DFT results

When ordered Sn₀.₂₅Si₁.₂₅Ge₀.₅C [P3m1] (-0.5% [11̄00] uniaxial strain) is calculated with vdW-DF-cx, the N(E) within ~0.4 eV of E_F is 0.163 states/eV per atom.